DFT results

beta-silicon nitride, rhodium interstitial defect, net spin 1 μB at charge -2 and 0 μB at charge -3
functional: DD-r2SCAN
remark: one charge is never the lowest (negative U); the same atoms are lower as another defect; such values missed their lab check
vertical emission energy for radiative electron capture at charge state -2: 0.48 eV
vertical optical transition energy for electron ionization at q = -3: 2.89 eV
photon energy of vertical emission on hole capture at charge -3, if radiative: 4.06 eV
vertical photoionization energy for hole emission from charge state -2: 6.48 eV

surface reaction cyclo[CCHCH2CH(O)CHCH](ads) → cyclo[CCHCHCH(O)CHCH](ads) + H(ads) on Ru(10-15)
functional: RPBE//rev-vdW-DF2
activation barrier relative to the adsorbed reactant: 0.47 eV

amorphous InGaZnO4 quenched at 3 K/ps, Zn atom (bonded to 4 O at 1.89 to 2.15 Å), defect-free, quenched sample 2
functional: r2SCAN with semicore states
remark: such values missed their lab check; a learned potential made the glass
C_Q(⁶⁷Zn): -32.1 MHz

model SiOCH: methylated a-SiO2, 2.8 Si-CH3 nm⁻², 1.4 OH nm⁻², reaction Ru(dmbd)(CO)3 → Ru(dmbd)(CO)2* + CO (Ru(dmbd)(CO)3 = tricarbonyl(2,3-dimethylbutadiene)ruthenium) at a full inhibitor layer of acetic acid (bound by AcOH + OH* → C2H3O2* + H2O; 0.7 per nm²), 1.45 nm² cell
functional: r2SCAN+rVV10
remark: an unconfirmed saddle; one patch of a glass that a learned potential made; the slab may have a lower form
reacting Ru-O distance at the transition state: 2.65 Å
reacting Ru-C distance at the transition state: 2.83 Å

dissociation of [Ni(C6H5O7)(H2O)3]⁻ into [Ni(C6H5O7)(OH)(H2O)2]²⁻ and H⁺ in water, ligand, in any protonation state: citrate
functional: r2SCAN-D4/SMD//B3LYP-D4 with 12 explicit outer waters
remark: the same calculation in ωB97M-V/SMD missed its lab check; the method's mean absolute error on like measurements is 2.6 log units
acid dissociation constant (pKa) at 25 °C: 9.1

free pair of neutral silver and thallium atoms, lowest electronic state found, positive if the Tl end is positive
functional: scalar-relativistic r2SCAN
dipole moment μ at an interatomic distance of 0.9 Å: 1.30 D
dipole moment μ at an interatomic distance of 1 Å: -1.05 D
dipole moment μ at an interatomic distance of 1.1 Å: 1.67 D
dipole moment μ at an interatomic distance of 1.2 Å: 1.32 D
dipole moment μ at an interatomic distance of 1.3 Å: 0.11 D
dipole moment μ at an interatomic distance of 1.4 Å: 0.63 D

Rh/Rh(111), single adatom, unreacted with the surface
functional: RPBE
remark: the same calculation in r2SCAN+rVV10 missed its lab check
binding energy relative to the free atom (positive = bound): 3.64 eV

molybdenum (Mo) (Im-3m), off-center O_Mo
functional: r2SCAN
remark: not checked against measurements
relative formation energy of O (most stable site = 0): 0.43 eV

ZrO2 (Pca21), Sr on Zr's site
functional: HSE06
remark: this charge state isn't settled
shortest Sr–O bond length, q = +2: 2.25 Å
displacement of Sr from the lattice site in charge state +2: 0.26 Å
shortest Sr–O bond length, q = +1: 2.26 Å
displacement of Sr from the lattice site in charge state +1: 0.08 Å
shortest Sr–O bond length, q = 0: 2.26 Å
displacement of Sr from the lattice site in charge state 0: 0.08 Å

gas-phase dissociative ionization e⁻ + SiH(OMe) → Si(OMe) + H⁺ + 2 e⁻
functional: CCSD(T)//ωB97X-D3(BJ)
remark: not checked against measurements
thermodynamic threshold (T = 0 K): 16.78 eV

Si-Si oxidation in Si(SiH3)(OH)2-SiH3 (Si cluster model) by aqueous H2O2 + HCl, 3 further explicit waters, etchant at 1 mol/L, its parts already together, multistep oxidation
functional: ωB97M-V/SMD//B3LYP-D4
remark: this method missed its lab check
gas-phase electronic energy term in the Gibbs free energy barrier ΔG‡ at 25 °C: 41.8 kJ mol⁻¹
continuum solvation term of the activation Gibbs energy ΔG‡ at 25 °C: -6.8 kJ mol⁻¹
zero-point component ΔE_ZPE of the Gibbs activation energy at 25 °C: 0.0 kJ mol⁻¹
thermal enthalpy component of the free energy barrier at 25 °C: -0.8 kJ mol⁻¹
-TΔS term in the Gibbs free energy barrier at 25 °C: 54.9 kJ mol⁻¹

amorphous In-Zn-O with In:Zn = 1:1, In atom (neighbours O at 2.06, 2.09, 2.11, 2.11 and 2.29 Å; nearest metal Zn at 3.10 Å; 2.42 Å from the defect) at an O vacancy (charge +1; the missing O was bonded to 3 In; nearest metals In at 2.2 Å, In at 2.2 Å, In at 2.4 Å, Zn at 3.2 Å and Zn at 3.4 Å)
functional: LAK on r2SCAN geometries
remark: a learned potential made the glass; it may ionize in a larger cell; this form is never the stable one in HSE06
s-orbital spin population in the atom's PAW sphere: 0.004 electrons
p-electron spin moment of the atom within its PAW sphere: 0.002 electrons
d component of the site-projected spin magnetisation (PAW sphere): 0.003 electrons